Calculated properties

Within PBEsol+SOC, the hexagonal MnFe(11-20) surface (P-6m2, no. 187) (d_slab = 4.9 Å) (remark: doubtful) is found to have a specific surface energy of 3.47 J/m².
Within HISS+SOC, the orthorhombic Au2ZnAl2(010) surface (Pmmn, no. 59) (d_slab = 8.7 Å) (remark: doubtful: it includes the strain energy of another functional's geometry) is found to have a specific surface energy of 1.13 J/m².
Within r²SCAN+D3(BJ)-ATM, a neutral Se vacancy defect (Vac_Se) (site 1 of 2) in monoclinic Cd4SSe3 (C2/m, no. 12) (32-atom simulation cell, with respect to the elemental phases) (remark: doubtful: it includes the strain energy of another functional's geometry) is found to have a formation energy of 2.47 eV.
Within HISS, a neutral Zr-on-Sn antisite in a sheet of ZrTiSnS6 (36-atom cell) is found to have a theoretical maximum gap around the Fermi energy of 1.807 eV and a theoretical energy separation between the highest filled and lowest empty states of 1.807 eV.
Within DFT (PBEsol), the orthorhombic MnRhP(001) surface (Pnma, no. 62) (d_slab = 10.5 Å) is found to have a WF of 4.46 eV.
Eu2PBr (R-3m) was studied in HSE06 hybrid DFT, where its total magnetic moment per atom equals 3.50 μ_B/atom.
A (110)-oriented surface of monoclinic V3S4 (trivanadium tetrasulfide) (C2/m, no. 12) (d_slab = 12.2 Å) was studied in r2SCAN meta-GGA (remark: not the ground state; doubtful), where its total magnetic moment per atom equals 0.50 μ_B/atom.
tetragonal Zr4RhGa (I422, no. 97) was studied in r2SCAN meta-GGA, where its ΔE_f equals -0.56 eV/atom.